| Compound | Space group | Functional | Colour parameter L* | CIELAB a* | b* | Colour coordinate C* (CIELAB) |
|---|---|---|---|---|---|---|
| niobium gallium germanide (NbGaGe) | No. 63 | DFT (r2SCAN) | 76 | 1 | 2 | 2 |
| Ag-Al-Sn compound Ag9Al2Sn | No. 123 | DFT (r2SCAN) | 91 | -1 | 14 | 14 |
| scandium rhodium germanide (Sc4Rh3Ge) | No. 47 | DFT (r2SCAN) | 71 | 7 | 10 | 12 |
| Ba-Mg-Zn compound BaMg2Zn9 | No. 166 | DFT (r2SCAN) | 89 | -1 | -2 | 2 |
| hafnium nickel boride (HfNi5B2) | No. 71 | DFT (r2SCAN) | 83 | -1 | 3 | 3 |
| A15 V3Rh | - | DFT (r2SCAN) | 86 | 0.00 | 4 | 4 |
| Ti2S3 (dititanium trisulfide) | No. 163 | DFT (r2SCAN) | 63 | -5 | 3 | 6 |
| tantalum iridium nitride (Ta4Ir2N) | No. 227 | DFT (r2SCAN) | 78 | 2 | 7 | 7 |